r²SCAN gives vacancy-mediated titanium diffusion in scandium trialuminide (space group No. 221) (substitutional on the Al site, paired with V_Al) (remark: this method missed its lab check; an upper bound) an activation energy of diffusion at a fixed vacancy concentration of 1.17 eV. r²SCAN predicts that Si3Ge (P-4m2) with Al on 12.5% of the Ge sites (1.5×10²¹ cm⁻³) (ordered alloy, periodic array of neutral dopants, at the undoped r2SCAN lattice, no spin-orbit coupling) (remark: not checked against measurements) has a v_doped/v_undoped (band velocity at the Fermi surface, supercell folding corrected) of 0.97, a Fermi-surface spectral weight of the unfolded band of 82 %, a proportion of the band's wavefunction weight on Al sites at E = EF of 5.8 % and a host band weight on the substitution site before doping (at the Fermi surface) of 4.2 %. PBEsol on r²SCAN geometries predicts that slip by 1/2[11-1] on (112) in RhAl (space group Pm-3m) (remark: not checked against measurements; the energy rises all the way to the end) has a γ_usf with in-plane atomic positions held fixed and relaxation along the plane normal of 1514 mJ/m². rev-vdW-DF2 predicts that Mo(NtBu)2(NMe2)2 adsorbed on bare TiN(100) (coverage 0.56 × 10¹⁴ cm⁻², molecular state) has a shortest N-Ti bond length between adsorbate and surface of 1.97 angstrom. ωB97X-D3(BJ) gives gaseous MoCp(OH)2 (name: (cyclopentadienyl)dihydroxomolybdenum) (remark: a ground state's spin is unsure) a θ(O–Mo–O) of 113 °. r²SCAN + Boltzmann transport with a constant mean free path gives Cu5Sn2S7 (space group C2) (r2SCAN structure, axes b < c < a) (remark: this method missed its lab check) a low-field ordinary Hall constant at 295 K, averaged over field directions (positive if hole-like) of 11.7 ×10⁻¹⁰ m³/C. ωB97M-V//ωB97X-D3(BJ) predicts that the gas-phase dissociation AlF3(py) → AlF3 + pyridine (py: pyridine) (remark: not checked against measurements) has a D_0 of 1.83 eV. r²SCAN-D4/SMD//B3LYP-D4 predicts that the hydrolysis of the Si–H bond of Si(OH)2F-H in water (3 additional explicit water molecules, pure water, associative pathway, not the lowest one found) (remark: this method missed its lab check) has a Gibbs free energy barrier at 25 °C (largest rise from the reactants or any preceding minimum) of 68.9 kJ/mol.